DFT results

| compound | symmetry | system | functional | result |
|---|---|---|---|---|
| FePd5 | Cmmm | - | DFT-r2SCAN | site magnetic moment (max.) 3.59 μB; saturation magnetization 0.70 T; Fermi-level spin polarization magnitude 66 %; lowest energy among non-FM spin configurations, referenced to FM 72 meV per magnetic atom |
| Ca2Ag3In5 | Cmc21 | - | DFT-r2SCAN | bulk modulus 57 GPa |
| BaCu2O2 | I4_1/amd, no. 141 | (100) surface | r2SCAN+rVV10 | E_vac − E_CBM (semilocal DFT) 1.96 eV; ionisation potential from a semi-local functional 3.52 eV |
| CrTe5 | P2/m, no. 10 | - | DFT-r2SCAN | calculated density 6.33 g/cm^3; decomposition energy ΔE_d (compound minus competing phases) 64 meV atom⁻¹; atomization energy per atom 2.60 eV/atom; density of states at the Fermi energy 0.25 per eV per atom |